Simulation summary

formula & system & functional & remark & result \\
\hline
the aqueous cleavage of the Ti-O bond of Ti(OH)3-OTi(OH)3 (a cluster model of TiO2) by acid hydrolysis with H3O⁺ & no further explicit waters, etchant at 1 mol/L, hydrolysis & ωB97M-V/SMD//B3LYP-D4 & this method missed its lab check; the metal has fewer neighbors than in many solids, so may react far more easily than its film; the metal may hold too few waters; with so few waters the barrier may be far off; ωB97M-V's barriers on metals are below measured ones; forms with a further bridge, which can be much lower, were left out & largest free energy barrier at 25 °C measured from the reactants or any preceding minimum 52.3 kJ/mol; log10 of the pseudo-first-order Eyring rate constant per bond in s⁻¹ at 25 °C and 1 mol/L etchant 3.6 \\
breaking of the Hf-O bond in a cluster model of HfO$_2$, Hf(OH)$_3$-OHf(OH)$_3$, on reaction with HF$_2$⁻ in the aqueous phase & extra explicit waters: 4, etchant: 1 M, path: new group binds to the metal first & PBE0-D3(BJ)/SMD//B3LYP-D4 & this method missed its lab check; the metal has fewer neighbors than in many solids, so may react far more easily than its film; the metal may hold too few waters; ωB97M-V's barriers on metals are below measured ones; forms with a further bridge, which can be much lower, were left out & largest free energy barrier at 25 °C measured from the reactants or any preceding minimum 54.7 kJ/mol; log10 of the pseudo-first-order Eyring rate constant per bond in s⁻¹ at 25 °C and 1 mol/L etchant 3.2 \\
the aqueous cleavage of the Zr-O bond of Zr(OH)3-OZr(OH)3 (a cluster model of ZrO2) by oxalic acid & 3 further explicit waters, etchant at 1 mol/L, a second alternative to the lowest path found, a path on which the metal first binds the new group & ωB97M-V/C-PCM//B3LYP-D4 & this method missed its lab check; the vibrations don't confirm a saddle; the metal has fewer neighbors than in many solids, so may react far more easily than its film; the metal may hold too few waters; ωB97M-V's barriers on metals are below measured ones; forms with a further bridge, which can be much lower, were left out & largest free energy barrier at 25 °C measured from the reactants or any preceding minimum 76.3 kJ/mol \\
aqueous-phase silicon–carbon bond oxidation of Si(OH)$_2$F-CH$_3$ (a model cluster for a low-dielectric-constant organosilicate) with H$_2$SO$_5$ as the oxidant & cluster + 3 explicit waters, 1 mol dm⁻³ etchant as a preassociated complex, competing non-lowest path, multistep oxidation & ωB97M-V/C-PCM//B3LYP-D4 & this method missed its lab check; probably too high, as this functional overestimates saddles with a long O-O bond & largest free energy barrier at 25 °C measured from the reactants or any preceding minimum 153.8 kJ/mol \\
Si–Ge bond oxidation by aqueous H$_2$O$_2$/HF in the SiH(GeH$_3$)(OH)-GeH$_3$ cluster model of SiGe & 1 mol dm⁻³ preassociated etchant, 3 further water molecules treated explicitly, oxidation in more than one elementary step & ωB97M-V/C-PCM//B3LYP-D4 & this method missed its lab check; ωB97M-V's barriers for Ge and SiGe are far above those from measured etch rates & largest free energy barrier at 25 °C measured from the reactants or any preceding minimum 80.6 kJ/mol; common logarithm of the transition-state theory (TST) rate per bond per second with 1 molar pre-associated etchant at 25 °C -1.3 \\
the aqueous cleavage of the Ta-O bond of TaO(OH)2-OTaO(OH)2 (a cluster model of Ta2O5) by F⁻ & 3 further explicit waters, etchant at 1 mol/L, a path on which the metal first binds the new group & LC-ωPBE-D3(BJ)/SMD//B3LYP-D4 & this method missed its lab check; the metal has fewer neighbors than in many solids, so may react far more easily than its film; the metal may hold too few waters; ωB97M-V's barriers on metals are below measured ones; forms with a further bridge, which can be much lower, were left out & largest free energy barrier at 25 °C measured from the reactants or any preceding minimum 64.3 kJ/mol; log10 of the pseudo-first-order Eyring rate constant per bond in s⁻¹ at 25 °C and 1 mol/L etchant 1.5 \\
acid hydrolysis of the Si–N bond in the SiCN cluster model SiF$_3$-N(CH$_3$)$_2$ by aqueous H$_3$O⁺ & 3 extra explicit H2O, [etchant] = 1 M, associative pathway & ωB97M-V/C-PCM//B3LYP-D4 & this method missed its lab check; ωB97M-V's Si-N barriers are far below those from measured etch rates & effective activation Gibbs energy at 25 °C (maximum rise above the lowest preceding minimum, reactants and off-path minima included) 63.1 kJ/mol; log10 of the pseudo-first-order Eyring rate constant per bond in s⁻¹ at 25 °C and 1 mol/L etchant 1.7 \\
W–O scission by 2 HF(aq) in the WO$_2$(OH)-OWO$_2$OH cluster representing WO$_3$ & 3 extra explicit H2O, [preassociated etchant] = 1 M, via initial coordination of the entering group to the metal & ωB97M-V/C-PCM//B3LYP-D4 & this method missed its lab check; the metal has fewer neighbors than in many solids, so may react far more easily than its film; the metal may hold too few waters; ωB97M-V's barriers on metals are below measured ones; forms with a further bridge, which can be much lower, were left out & largest free energy barrier at 25 °C measured from the reactants or any preceding minimum 65.2 kJ/mol; common logarithm of the transition-state theory (TST) rate per bond per second with 1 molar pre-associated etchant at 25 °C 1.4 \\
the aqueous oxidation of the Si-Ge bond of SiH2(GeH3)-GeH3 (a cluster model of SiGe) by HO2⁻ & 6 further explicit waters, etchant at 1 mol/L, multistep oxidation & LC-ωPBE-D3(BJ)/SMD//B3LYP-D4 & this method missed its lab check; ωB97M-V's barriers for Ge and SiGe are far above those from measured etch rates & largest free energy barrier at 25 °C measured from the reactants or any preceding minimum 87.3 kJ/mol; log10 of the pseudo-first-order Eyring rate constant per bond in s⁻¹ at 25 °C and 1 mol/L etchant -2.5 \\
cleavage of the Ge–Ge bond in GeH$_2$(GeH$_3$)-GeH$_3$ (Ge cluster model) by HF in aqueous solution & explicit solvation by 2 extra waters, 1 molar etchant, direct channel, not via an adduct & r2SCAN-D4/SMD//B3LYP-D4 & this method missed its lab check; ωB97M-V's barriers for Ge and SiGe are far above those from measured etch rates & largest free energy barrier at 25 °C measured from the reactants or any preceding minimum 164.3 kJ/mol; log10 of the pseudo-first-order Eyring rate constant per bond in s⁻¹ at 25 °C and 1 mol/L etchant -16.0 \\
oxidation in water of the germanium–hydrogen bond of Ge(GeH$_3$)(OH)$_2$-H, a cluster representing germanium, by H$_2$O$_2$ & 1 M etchant, +3 explicit H2O, multi-step oxidation & PBE0-D3(BJ)/SMD//B3LYP-D4 & this method missed its lab check; ωB97M-V's barriers for Ge and SiGe are far above those from measured etch rates & largest free energy barrier at 25 °C measured from the reactants or any preceding minimum 132.6 kJ/mol; log10 of the pseudo-first-order Eyring rate constant per bond in s⁻¹ at 25 °C and 1 mol/L etchant -10.4 \\
aqueous-phase H$_2$PO$_4$⁻ attack cleaving the Si–O linkage of a Si(OH)$_3$-OAs(OH)$_2$ cluster representing arsenic-doped oxide & 3 extra explicit H2O, [etchant] = 1 M, associative alternative to the lowest pathway found & ωB97M-V/C-PCM//B3LYP-D4 & this method missed its lab check & largest free energy barrier at 25 °C measured from the reactants or any preceding minimum 59.6 kJ/mol \\
Si-Si bond-cleavage reaction of SiH(OH)-SiH$_2$ in the ring SiH(OH)(SiH$_2$)$_5$ with OH⁻ in aqueous medium (a-Si cluster model) & 3 extra explicit H2O, [etchant] = 1 M, associative pathway & ωB97M-V/SMD//B3LYP-D4 & this method missed its lab check & largest free energy barrier at 25 °C measured from the reactants or any preceding minimum 54.0 kJ/mol; log10 of the pseudo-first-order Eyring rate constant per bond in s⁻¹ at 25 °C and 1 mol/L etchant 3.3; log10 k$_{Eyring}$ (second order, per bond, k in L mol⁻¹ s⁻¹, dilute limit, 25 °C) 6.1 \\
aqueous cleavage of the Si-Ge bond of Si(OH)2-Ge on an edge of a ten-atom cage cut from silicon and capped with H, as on a (100) face, with Si elsewhere (a cluster model of SiGe) by OH⁻ & 3 extra explicit H2O, [etchant] = 1 M, associative pathway & ωB97M-V/SMD//B3LYP-D4 & this method missed its lab check; ωB97M-V's barriers for Ge and SiGe are far above those from measured etch rates & largest free energy barrier at 25 °C measured from the reactants or any preceding minimum 60.4 kJ/mol; log10 of the pseudo-first-order Eyring rate constant per bond in s⁻¹ at 25 °C and 1 mol/L etchant 2.2; log10 k$_{Eyring}$ (second order, per bond, k in L mol⁻¹ s⁻¹, dilute limit, 25 °C) 6.6 \\
H$_3$PO$_4$-assisted Ge-Si hydrolysis step in aqueous etching of SiGe (modeled by the GeH(SiH$_3$)(OH)-SiH$_3$ cluster) & explicit solvation by 3 extra waters, 1 molar etchant, direct channel, not via an adduct & r2SCAN-D4/SMD//B3LYP-D4 & this method missed its lab check; ωB97M-V's barriers for Ge and SiGe are far above those from measured etch rates & largest free energy barrier at 25 °C measured from the reactants or any preceding minimum 161.4 kJ/mol; log10 of the pseudo-first-order Eyring rate constant per bond in s⁻¹ at 25 °C and 1 mol/L etchant -15.5 \\
aqueous cleavage of the Si-C bond of Si(OH)$_3$-C$_6$H$_5$ (a cluster model of a low-k film, as made or after a plasma) by water & direct mechanism in pure water, no adduct, 3 extra explicit H2O & LC-ωPBE-D3(BJ)/SMD//B3LYP-D4 & this method missed its lab check & largest free energy barrier at 25 °C measured from the reactants or any preceding minimum 166.7 kJ/mol; lg(k/s⁻¹) per bond from Eyring theory in pure H2O at 25 °C -16.4 \\
the aqueous cleavage of the Si-O bond of Si(CH3)(OH)2-OSiH3 (a cluster model of a low-k organosilicate) by H3PO4 & no further explicit waters, etchant at 1 mol/L, direct path with no adduct & LC-ωPBE-D3(BJ)/SMD//B3LYP-D4 & this method missed its lab check & largest free energy barrier at 25 °C measured from the reactants or any preceding minimum 96.5 kJ/mol; log10 of the pseudo-first-order Eyring rate constant per bond in s⁻¹ at 25 °C and 1 mol/L etchant -4.1 \\
aqueous cleavage of the Si-C bond of Si(OH)2F-CH2SiH3 (a cluster model of SiC or SiCO) by OH⁻ with N(CH3)4⁺ & with 3 extra water molecules treated explicitly, 1 mol L⁻¹ preassembled etchant, via an associative pathway & LC-ωPBE-D3(BJ)/SMD//B3LYP-D4 & this method missed its lab check & largest free energy barrier at 25 °C measured from the reactants or any preceding minimum 128.3 kJ/mol; common logarithm of the transition-state theory (TST) rate per bond per second with 1 molar pre-associated etchant at 25 °C -9.7 \\
aqueous Si-O scission with H$_3$PO$_4$ as the etching species (Si(OH)$_3$-OSi(OH)$_3$ cluster for SiO$_2$) & associative pathway, second alternative to the lowest one located, 3 additional explicit waters, etchant concentration 1 mol/L & r2SCAN-D4/SMD//B3LYP-D4 & this method missed its lab check & largest free energy barrier at 25 °C measured from the reactants or any preceding minimum 74.0 kJ/mol \\
breaking of the Si-O bond in a cluster model of SiO$_2$, Si(OH)F$_2$-OSiH$_3$, on reaction with OH⁻ in the aqueous phase & 6 extra explicit H2O, [etchant] = 1 M, associative pathway & ωB97M-V/C-PCM//B3LYP-D4 & this method missed its lab check & largest free energy barrier at 25 °C measured from the reactants or any preceding minimum 60.5 kJ/mol; log10 of the pseudo-first-order Eyring rate constant per bond in s⁻¹ at 25 °C and 1 mol/L etchant 2.2 \\
HF-mediated Si–N bond cleavage in the Si(NHSiH$_3$)(NH$_2$)$_2$-NH$_2$ cluster model of SiN_x in water & 3 extra explicit H2O, [etchant] = 1 M, associative pathway & DLPNO-CCSD(T)/CBS//B3LYP-D4 plus ωB97M-V/SMD solvation & this method missed its lab check; ωB97M-V's Si-N barriers are far below those from measured etch rates & effective activation Gibbs energy at 25 °C (maximum rise above the lowest preceding minimum, reactants and off-path minima included) 21.0 kJ/mol; log10 of the pseudo-first-order Eyring rate constant per bond in s⁻¹ at 25 °C and 1 mol/L etchant 9.1 \\
Ge-O bond cleavage of cluster Ge(SiH$_3$)$_3$-OH (modelling SiGe) by aqueous OH⁻ & 3 extra explicit H2O, [etchant] = 1 M, associative pathway & r2SCAN-D4/SMD//B3LYP-D4 & this method missed its lab check & largest free energy barrier at 25 °C measured from the reactants or any preceding minimum 26.3 kJ/mol; log10 of the pseudo-first-order Eyring rate constant per bond in s⁻¹ at 25 °C and 1 mol/L etchant 8.2 \\
Si–H oxidation in Si(GeH$_3$)F$_2$–H (SiGe model cluster) by HO$_2$⁻(aq) & 1 M etchant, +3 explicit H2O, multi-step oxidation & ωB97M-V/SMD//B3LYP-D4 & this method missed its lab check; probably too high, as this functional overestimates saddles with a long O-O bond & effective activation Gibbs energy at 25 °C (maximum rise above the lowest preceding minimum, reactants and off-path minima included) 79.2 kJ/mol; log10 of the pseudo-first-order Eyring rate constant per bond in s⁻¹ at 25 °C and 1 mol/L etchant -1.1 \\
HF-mediated cleavage of the Si(CH$_3$)$_2$-O Si-O bond in ring Si(CH$_3$)$_2$O(SiH$_2$O)$_3$ (low-k organosilicate cluster model), in water & 3 extra explicit H2O, [etchant] = 1 M, associative pathway & ωB97M-V/SMD//B3LYP-D4 & this method missed its lab check & largest free energy barrier at 25 °C measured from the reactants or any preceding minimum 95.3 kJ/mol; log10 of the pseudo-first-order Eyring rate constant per bond in s⁻¹ at 25 °C and 1 mol/L etchant -3.9; log10 k$_{Eyring}$ (second order, per bond, k in L mol⁻¹ s⁻¹, dilute limit, 25 °C) -3.9 \\